Computed values

amorphous InGaO_x (In/Ga = 2/1), In atom (bonded to 5 O; to 6 O without the defect; 3.95 Å from the defect) at an O vacancy holding one H (charge +1; as H on metal; the missing O was bonded to 4 In; nearest metals In at 2.2 Å, In at 2.2 Å, In at 2.5 Å, In at 2.6 Å and Ga at 3.6 Å) by DFT-r2SCAN (remark: such values missed their lab check, which had only other elements; a learned potential made the glass) → ¹¹⁵In quadrupolar coupling constant C_Q -172 MHz, quadrupolar asymmetry parameter ηQ 0.81
the aqueous cleavage of the Si-C bond of SiF3-CH2CH2SiH3 (a cluster model of SiC or SiCO) by HF, 3 further explicit waters, etchant at 1 mol/L, associative path by ωB97M-V/SMD//B3LYP-D4 (remark: this method missed its lab check) → effective activation Gibbs energy at 25 °C (maximum rise above the lowest preceding minimum, reactants included) 136.6 kJ/mol, log10 of the per-bond transition state theory rate in s⁻¹ at 25 °C in 1 M etchant -11.1, common logarithm of the per-bond second-order rate constant k2 in L mol⁻¹ s⁻¹ (Eyring theory, 25 °C, infinite dilution) -11.1